A surface O atom (bonded to 3 Hf; 3.9 Å below the adsorbate-free surface's top heavy atom) beside intact adsorbed TaCl5 on am-HfO2 with a surface OH concentration of 6.7 per nm² (coverage 0.84 per nm²) was studied in r2SCAN ΔSCF on r2SCAN+rVV10 geometries (remark: its lab check passed, but had no case like this; one small patch, and a learned potential made the glass; a bond of the surface opens), where its O 1s core ionization energy (relative to the vacuum level of the surface with no adsorbate, calibrated using one experimental peak) equals 534.20 eV, its EB(O 1s) − EB(substrate O 1s) equals -0.15 eV, its ΔBE_initial(O 1s) vs. substrate peak equals -0.21 eV and its relaxation contribution to the O 1s chemical shift with respect to the substrate peak equals 0.06 eV.
The etch step (*O)2(*S)SiF + HF(g) → (*O)(*S)SiF2 + *OH (HF breaking the Si-O back bond; S in place of one of the site's O neighbours) on α-cristobalite SiO2(101) with 4.9 single Si-OH groups per nm² (1.63 nm² cell) was studied in transition-state theory on r2SCAN+rVV10 (remark: this method missed its lab check on barriers), where its lg(r/s⁻¹) per free surface site at 250 °C, starting from the gas at a pressure of 1 Torr equals -6.0, its lg(r/s⁻¹) per free surface site at 600 °C, starting from the gas at a pressure of 1 Torr equals -2.6, its log10 k_ads→TS (s⁻¹) at 25 °C, adsorbed state as reactant equals -13.6, its log10 k_ads→TS (s⁻¹) at 250 °C, adsorbed state as reactant equals -2.4 and its log10 k_ads→TS (s⁻¹) at 600 °C, adsorbed state as reactant equals 3.6.
A surface O atom (bonded to H and 2 Al; donating an H bond to F; 0.2 Å below the adsorbate-free surface's top heavy atom) beside reacted HF (split into F (on Al) and H (on O)) on bare amorphous Al2O3 (coverage 0.90 per nm²) was studied in HSE06 ΔSCF on r2SCAN+rVV10 geometries (remark: its lab check passed, but had no case like this; one small patch, and a learned potential made the glass; other products may be lower), where its O 1s core ionization energy (relative to the vacuum level of the surface with no adsorbate, calibrated using one experimental peak) equals 538.13 eV and its EB(O 1s) − EB(substrate O 1s) equals 1.31 eV.
cleavage of hydrogen from surface-bound AlHI, with AlI and H both staying adsorbed, on Al3Ta(110) terminated by aluminum was studied in r2SCAN+rVV10//rev-vdW-DF2 (remark: the same calculation in rev-vdW-DF2 missed its lab check; the top lies below the separated reactants or products), where its activation energy from the adsorbed reactant equals 0.52 eV.
Within RPBE//rev-vdW-DF2, the elementary step HCOOH* + * → HCO* + OH* on Ru(10-15) (remark: not checked against measurements) is found to have an energy of reaction with all species adsorbed separately of -0.74 eV.
(Y, Al) co-substituted perovskite CaTiO3 (3 Y on Ca sites and 3 Al on Ti sites per 8 formula units) (one quasi-random cell, stress-free, space group P1, pseudocubic axes a ≤ b ≤ c, single domain at 0 K and fixed strain) was studied in LDA (remark: the same calculation in r2SCAN+rVV10 missed its lab check; the perovskite cell's tilts and polarity may come from its cation order; the cell is polar, so this may be a frozen ferroelectric's response; r2SCAN+rVV10 overestimates undoped CaTiO3's permittivity), where its mean static dielectric constant ε0 equals 45.7, its static dielectric constant along a equals 47.3, its static κ along the b axis equals 54.9 and its static dielectric constant along c equals 35.0.
A Ga atom (bonded to 4 O; 3.79 Å from the defect) at an O vacancy (charge +2; the missing O was bonded to 1 In and 2 Zn; nearest metals Zn at 2.2 Å, In at 2.4 Å, Zn at 3.0 Å, Ga at 3.1 Å and Ga at 3.2 Å) in a-InGaZnO4 at a low density of 5.24 g/cm³ was studied in HSE06 on r2SCAN geometries (remark: such values missed their lab check; a learned potential made the glass), where its ⁷¹Ga C_Q equals 21.4 MHz.
the elementary reaction Si3H8* → SiH3SiH2SiH2* + H* on the Si-terminated (111) surface of C54-phase TiSi2 at a preadsorbed Cl coverage of 10.3 nm⁻² (1.36 nm² cell) was studied in optB88-vdW//rev-vdW-DF2 (remark: not checked against measurements; the surface itself rearranges; the layer rearranges into a lower form than its reference; an adsorbed state may be short-lived; it may split as it lands; the layer has a lower arrangement that the search missed; may include a further rebuilding of the surface), where its energy of reaction with all species adsorbed separately equals 0.33 eV.
CHCHCCCHCHC/Ir(211) was studied in r2SCAN+rVV10//rev-vdW-DF2 (remark: the same calculation in rev-vdW-DF2 missed its lab check), where its reaction energy of formation from gaseous CH4 and gaseous H2 equals 7.20 eV.
The etch step (*Ge)SiF3 + *Ge-F → *Ge + *Ge + SiF4(g) (SiF4 leaving, with a neighbour's F; once the site has reacted with 2 F2; Ge in place of three of the site's Si neighbours) on Si(100)-(2×1), with one F on each dimer atom (1.18 nm² cell) was studied in r2SCAN+rVV10 (remark: this method missed its lab check on barriers), where its kinetic barrier equals 0.58 eV and its reverse activation barrier relative to the adsorbed products equals 1.09 eV.
HfCl4 adsorbed on a full inhibitor layer of acetic acid (bound by AcOH + NH2* → C2H3O2* + NH3; 4.3 per nm²), less one molecule per cell, on amorphous Si3N4 surface with 4.3 NH2 nm⁻² and 4.3 NH nm⁻² (1.16 nm² cell) was studied in transition-state theory on optB88-vdW//r2SCAN+rVV10 (remark: not checked against measurements; one patch of a glass that a learned potential made; the slab has a lower form; with estimated vibrations), where its Arrhenius activation energy of molecular desorption at 250 °C equals 2.03 eV, its log10(k_des/s⁻¹) for molecular desorption at 150 °C equals -7.1, its log10(k_des/s⁻¹) for molecular desorption at 250 °C equals -2.5 and its log10(k_des/s⁻¹) for molecular desorption at 350 °C equals 0.7.
the product complex of the gas-phase silylation Mo(CH2CHCH2)Cp(CO)2 + SiH4 → Mo(CH2CHCH2)(SiH3)(CO)2 + CpH (singlet) was studied in ωB97M-V//ωB97X-D3(BJ) (remark: not checked against measurements), where its H(298 K) − ΣH(free reactants, 298 K) equals 97.1 kJ/mol.
An O atom (bonded to 1 In and 2 Ga at 1.82 to 2.27 Å) in amorphous In-Ga-Zn oxide (In:Ga:Zn = 3:1:2) (defect-free, quenched sample 4) was studied in r2SCAN with semicore states (remark: such values missed their lab check; a learned potential made the glass), where its C_Q(¹⁷O) equals 4.65 MHz.
Within RPBE//rev-vdW-DF2, SiH2I2 adsorbate on Mo3Si(110), Si-terminated (remark: the same calculation in rev-vdW-DF2 missed its lab check; some starts fell apart, so it may be short-lived) is found to have an E_ads (negative if bound) of -0.91 eV and a formation energy taking HI(g), SiH4(g) and H2(g) as reference states of -2.13 eV.
Within PBEsol, Te-doped anatase TiO2 (1 Te replacing Ti per 8 f.u.) (stress-free, space group Cm, the ideal anatase cell's axes a ≤ b) (remark: the same calculation in r2SCAN+rVV10 missed its lab check; functionals disagree on whether it's polar; the cell is polar, so this may be a frozen ferroelectric's response) is found to have a polar soft-mode frequency ωSM along a of 130 cm-1, a soft-mode frequency along the b axis of 193 cm-1 and a c-axis soft-mode frequency of 82 cm-1.
Nb5Si3 [I4/mcm] was studied in r2SCAN+rVV10//rev-vdW-DF2, where its heat of formation at 298 K from harmonic phonons equals -0.750 eV/atom.